First-principles data

PET-OMat-S (machine-learned potential) gives V substituting for Pt in PtSSe (R-3m) (1 in 8) (remark: doubtful: it includes the strain energy of another functional's geometry) a ΔE_sub of -0.5 eV.
DFT (PBEsol) gives Sn substituting for Ga (9-fold site) in CaAg6Ga4 (P-6m2) (1 in 12) a ΔE_sub of 0.4 eV.
r2SCAN meta-GGA gives Ba substituting for Ca in SrCaAuN (P21/m) (1 in 8) a ΔE_sub of 1.2 eV.
r2SCAN meta-GGA predicts that Si substituting for Ge (site 3 of 3) in Sr2Pt3ZnGe4 (C222) (1 in 12) has a ΔE_sub of -0.2 eV.
r2SCAN meta-GGA gives Ta substituting for Cr in Cr2AlC MAX phase (P63/mmc) (1 in 16) (remark: doubtful: the cells may be in different spin or electronic states, so their differences needn't come from the stated change) a ΔE_sub of -1.6 eV.
DFT (PBEsol) gives selenium replacing antimony (Se_Sb) in tetragonal Al2PSb (I-42d) (on 1 of 10 sublattice sites) (remark: doubtful) a ΔE_sub of -0.4 eV.
optB88-vdW gives selenium replacing chlorine (Se_Cl) (site 2 of 3) in monoclinic Na4AgCl5 (C2/m) (on 1 of 15 sublattice sites) (remark: doubtful: it includes the strain energy of another functional's geometry) a ΔE_sub of 3.6 eV.
r²SCAN+SOC gives rhodium replacing germanium (Rh_Ge) (site 1 of 2) in trigonal Pt2Ge (P31m) (on 1 of 9 sublattice sites) (remark: doubtful: it includes the strain energy of another functional's geometry) a ΔE_sub of 2.3 eV.
HSE06+D3(BJ) predicts that bismuth replacing selenium (Bi_Se) in trigonal NbSn4S8Se2 (P-3m1) (on 1 of 6 sublattice sites) (remark: doubtful: the cells may differ in a second way, such as a distortion that only some of them made, so their differences needn't come from the stated change) has a ΔE_sub of 1.3 eV.
DFT (PBEsol) gives silver replacing germanium (Ag_Ge) in perovskite zinc metagermanate (Pnma) (on 1 of 8 sublattice sites) a ΔE_sub of 6.4 eV.
HSE06 hybrid DFT gives lithium replacing aluminum (Li_Al) (next to 1 C and 3 N) in rhombohedral Al8C3N4 (R-3m) (on 1 of 24 sublattice sites) (remark: doubtful: it includes the strain energy of another functional's geometry) a ΔE_sub of 3.6 eV.
SevenNet-0 (machine-learned potential) gives lead replacing indium (Pb_In) in trigonal indium(I) selenide (In2Se) (P-3m1) (on 1 of 18 sublattice sites) a ΔE_sub of 0.0 eV.
r2SCAN meta-GGA gives Zn substituting for In (site 2 of 4) in InGaN2 (Cm) (1 in 8) a ΔE_sub of 1.3 eV.
PET-MAD-S 1.6 (machine-learned potential) gives indium replacing gallium (In_Ga) (site 2 of 3) in orthorhombic Ca2Zn3Ga4Si (C222) (on 1 of 12 sublattice sites) a ΔE_sub of 0.2 eV.
r2SCAN meta-GGA predicts that indium replacing scandium (In_Sc) (site 2 of 2) in orthorhombic scandium(III) sulfide (Sc2S3) (Fddd) (on 1 of 16 sublattice sites) has a ΔE_sub of 4.1 eV.
PET-OMat-S (machine-learned potential) predicts that antimony replacing selenium (Sb_Se) in a sheet of Ga2SeS (on 1 of 8 sublattice sites) has a ΔE_sub of 1.8 eV.
optB88-vdW gives gallium replacing scandium (Ga_Sc) (next to 3 Se and 3 Te) in triclinic Sc3Te2Se2 (P-1) (on 1 of 12 sublattice sites) (remark: doubtful: it includes the strain energy of another functional's geometry) a ΔE_sub of 2.7 eV.
DFT (PBEsol) predicts that scandium replacing hafnium (Sc_Hf) (site 2 of 2) in trigonal Hf3Ta2NbC6 (P-3m1) (on 1 of 9 sublattice sites) (remark: doubtful) has a ΔE_sub of 0.3 eV.
r²SCAN+rVV10 gives nickel replacing manganese (Ni_Mn) in tetragonal manganese monoboride (MnB) (I4_1/amd) (on 1 of 16 sublattice sites) (remark: doubtful: it includes the strain energy of another functional's geometry) a ΔE_sub of 0.8 eV.
r2SCAN meta-GGA predicts that Ni substituting for Cu in Y2CuAl3 (P3m1) (1 in 4) has a ΔE_sub of 0.0 eV.
HSE06 hybrid DFT predicts that lithium replacing copper (Li_Cu) in orthorhombic Pt2CuAl (Pmmm) (on 1 of 8 sublattice sites) has a ΔE_sub of -0.8 eV.
PET-OMat-S (machine-learned potential) predicts that tin replacing niobium (Sn_Nb) (site 1 of 2) in hexagonal CoNb3S6 (P6_322) (on 1 of 12 sublattice sites) has a ΔE_sub of 4.4 eV.
r2SCAN meta-GGA gives tin replacing aluminum (Sn_Al) (5-fold site) in orthorhombic Ba2In5Al3 (C222) (on 1 of 9 sublattice sites) a ΔE_sub of -0.1 eV.
DFT (PBEsol) gives Ag substituting for Rh (next to 8 In and 6 Rh) in Rh5AuIn4 (P4/mmm) (1 in 20) a ΔE_sub of 1.1 eV.